[PBEsol] IrPdNi2Si4 (space group Pm), -2% biaxial strain in the (010) plane: N(E) within ~0.2 eV of EF = 0.287 states/eV per atom, strain-induced change in total energy = 6.798 meV/atom, average in-plane stress (σxx + σyy)/2 (tensile > 0) = -4.228 GPa
[rSCAN] Al₃Au₂Ga₃Ir₂ (space group Pm): N(E) within ~0.2 eV of EF = 0.192 states/eV per atom
[PBEsol] NbS₅Ta (space group I4mm), pressurized to 1 GPa: N(E) within ~0.2 eV of EF = 0.426 states/eV per atom
[PBEsol] HfNb3N4 (space group P-6m2), -1.5% biaxial strain in the (10-10) plane: N(E) within ~0.2 eV of EF = 0.191 states/eV per atom, strain-induced change in total energy = 11.05 meV/atom, average in-plane stress (σxx + σyy)/2 (tensile > 0) = -10.98 GPa
[LDA] Fe3Co2 (space group Fmmm), +1.5% biaxial strain in the (001) plane: N(E) within ~0.2 eV of EF = 1.300 states/eV per atom, spin polarization near the Fermi level = -36.78 %, largest local spin magnetic moment μ_spin = 2.417 μB
[TPSS] AlMo (space group P3m1): N(E) within ~0.2 eV of EF = 0.886 states/eV per atom
[LDA] titanium(IV) sulfide (TiS₂) (space group P3̄m1): N(E) within ~0.2 eV of EF = 0.215 states/eV per atom, ⟨vF⟩ = 3.909 10⁵ m/s, total energy with respect to the Fd3̄m structure = -24.99 meV/atom, arithmetic mean of the Voigt and Reuss shear moduli = 38.17 GPa, Young's modulus (Voigt–Reuss–Hill average) = 92.15 GPa, Hill-averaged Poisson ratio = 0.207
[PBE] N₂NbTa (space group C2/m), shear strain of +3% between the [001] and [010] directions: N(E) within ~0.2 eV of EF = 0.356 states/eV per atom, strain-induced change in total energy = 4.738 meV/atom, stress in shear = 4.621 GPa
[r2SCAN] CoNiSi (space group Amm2), in the PtNiSi lattice: N(E) within ~0.2 eV of EF = 0.539 states/eV per atom, spin polarization near the Fermi level = -61.90 %, largest local spin magnetic moment μ_spin = 1.805 μB
[PBEsol] AsClGa₂ (space group Pmn2₁), shear strain of +3.38% between the [001] and [010] directions: N(E) within ~0.2 eV of EF = 0.056 states/eV per atom, strain-induced change in total energy = 2.147 meV/atom, stress in shear = 0.956 GPa
[LDA] Fe2Ni2O (space group Cmmm): N(E) within ~0.2 eV of EF = 0.859 states/eV per atom, spin polarization near the Fermi level = -39.10 %, largest local spin magnetic moment μ_spin = 2.736 μB
[WC] CuGaSi (space group P4/nmm), ε_biax = -4.5% in the (001) plane, all other strains zero: N(E) within ~0.2 eV of EF = 0.252 states/eV per atom
[WC+SOC] NiSi (space group Pmmn): N(E) within ~0.2 eV of EF = 0.276 states/eV per atom, ⟨vF⟩ = 5.868 10⁵ m/s
[PBEsol] CoFe₆Ni₂Pd (space group P4mm): N(E) within ~0.2 eV of EF = 0.932 states/eV per atom, spin polarization near the Fermi level = -46.35 %, largest local spin magnetic moment μ_spin = 2.760 μB
[PBE] chromium antimonide (CrSb) (space group P6₃/mmc), in the CrAs lattice: N(E) within ~0.2 eV of EF = 0.641 states/eV per atom, spin polarization near the Fermi level = 5.45 %, largest local spin magnetic moment μ_spin = 1.897 μB [experimental value: unstrained CrSb (NiAs type, P63/mmc): ordered moment = 2.8 μB (for Cr, neutron diffraction)]
[PBE] Bi₂Mn₃Zr₃ (space group R32), in the Zr₃Mo₃Bi₂ lattice: N(E) within ~0.2 eV of EF = 1.132 states/eV per atom, spin polarization near the Fermi level = -18.93 %, largest local spin magnetic moment μ_spin = 2.845 μB
[PBE] NiCuAl4 (space group P4/mmm) (remark: doubtful: the k-mesh, or the interpolation on it, may be too coarse): N(E) within ~0.2 eV of EF = 0.339 states/eV per atom
[r2SCAN+D3(BJ)-ATM+SOC] SSe₂Sn₂Te (space group P3m1), pressurized to 2 GPa: N(E) within ~0.2 eV of EF = 0.443 states/eV per atom
[PBE+D2] bcc elemental silver (remark: doubtful): N(E) within ~0.2 eV of EF = 0.288 states/eV per atom
[LDA] H₅Ti₄ (space group P4̄2m): N(E) within ~0.2 eV of EF = 0.550 states/eV per atom
[LDA] niobium phosphide (NbP) (space group P6̄m2): N(E) within ~0.2 eV of EF = 0.272 states/eV per atom, ⟨vF⟩ = 3.075 10⁵ m/s
[PW91] BiIn₃Se₂Te₄ (space group Imm2) (remark: doubtful): N(E) within ~0.2 eV of EF = 0.494 states/eV per atom
[LDA] molybdenum phosphide (MoP) (space group P6₃/mmc): N(E) within ~0.2 eV of EF = 0.828 states/eV per atom, ⟨vF⟩ = 4.840 10⁵ m/s
[PBE] antiperovskite AlCLa₃, (001)-plane biaxial strain: +1.5%: N(E) within ~0.2 eV of EF = 0.777 states/eV per atom, strain-induced change in total energy = 4.452 meV/atom, average in-plane stress (σxx + σyy)/2 (tensile > 0) = 1.703 GPa
[PBEsol] Bi₂Na₃ (space group C2/c), uniaxial strain ε = -1.2% along [100] (remark: doubtful): N(E) within ~0.2 eV of EF = 0.293 states/eV per atom
[PBEsol] AsTe (space group Fm3̄m): N(E) within ~0.2 eV of EF = 0.521 states/eV per atom, ⟨vF⟩ = 15.17 10⁵ m/s
[PBE] W (space group Im-3m), +1.5% biaxial strain in the (110) plane, other dimensions held: N(E) within ~0.2 eV of EF = 0.458 states/eV per atom, ⟨vF⟩ = 7.759 10⁵ m/s, strain-induced change in total energy = 13.61 meV/atom, average in-plane stress (σxx + σyy)/2 (tensile > 0) = 9.863 GPa
[PBEsol] MoN₂W (space group P6₃/mmc): N(E) within ~0.2 eV of EF = 0.354 states/eV per atom
[PBEsol] PdHg2Zn (space group Pmm2), -1.5% biaxial strain in the (001) plane: N(E) within ~0.2 eV of EF = 0.348 states/eV per atom, average in-plane stress (σxx + σyy)/2 (tensile > 0) = -1.931 GPa
[LAK] BaPtSn (space group P6̄m2): N(E) within ~0.2 eV of EF = 0.773 states/eV per atom, ⟨vF⟩ = 4.504 10⁵ m/s
[LDA] iron(II) selenide (FeSe) (space group P6₃/mmc), uniaxial strain ε = -1.5% along [11̄00]: N(E) within ~0.2 eV of EF = 1.121 states/eV per atom, ⟨vF⟩ = 2.664 10⁵ m/s, spin polarization near the Fermi level = -25.36 %, largest local spin magnetic moment μ_spin = 1.510 μB
[PBE+D3(BJ)] SnTiS2Se2 (space group P2/m), on the lattice of SnHfS2Se2: N(E) within ~0.2 eV of EF = 0.287 states/eV per atom